MnTe in Cmc21 by B3PW91 => net magnetization 0.00 Bohr magnetons per atom
BiIrZr in No. 216 by r2SCAN meta-GGA => unit-cell parameter a 6.447 angstrom, mass density 12.21 g/cm3, mean nearest-neighbor separation 2.792 angstrom
half-Heusler ZrIrAs in F-43m by SCAN => calculated E_gap 0.48 eV
CsOsF6 in R-3m by r2SCAN meta-GGA (remark: doubtful) => orientationally averaged effective hole mass (harmonic average) 8.638 m0
BeCd6S7 in No. 160 by DFT (PBEsol) => elastic Debye temperature θD 221.3 K
ZnCa3O4 in No. 65 by mTASK => orientationally averaged effective hole mass (harmonic average) 1.207 m0
LiI in No. 164, uniaxial strain ∥ [1-100]: -0.5% by HSE06+D3 => lowest zone-center optical phonon frequency (negative if imaginary) 44.55 cm⁻¹
RuPtAgAl3 in Amm2 by HSE06 hybrid DFT (remark: without LO-TO splitting) => highest Γ-point phonon frequency 376 cm⁻¹
ZnAu2SiS4 in No. 31, under biaxial strain of -1.2% in the (001) plane by r2SCAN+rVV10 => calculated minimum direct band gap 1.862 eV
AlGa7As7P in No. 160 by HSE06 hybrid DFT => calculated minimum direct band gap 1.585 eV
GaZnTi2 in No. 123 by DFT (PBEsol) => elastic Debye temperature θD 417.9 K
V2CuO6 in No. 2 by rMS-RPBEl (remark: doubtful: it includes the strain energy of another functional's geometry) => formation energy per atom -1.77 eV atom⁻¹